First-principles data

SrBrI, two-dimensional (2D) nanosheet; HSE06@PBE (remark: doubtful); E_vac − E_CBM: 1.84 eV
In6TeSe3S2, two-dimensional (2D) nanosheet; PBE (remark: doubtful); E_vac − E_CBM: 4.64 eV
InTe, two-dimensional (2D) nanosheet, -1% biaxial strain in its plane; PBE; E_vac − E_CBM: 3.91 eV
SbInSeTe2, two-dimensional (2D) nanosheet; RPBE (remark: doubtful); E_vac − E_CBM: 4.08 eV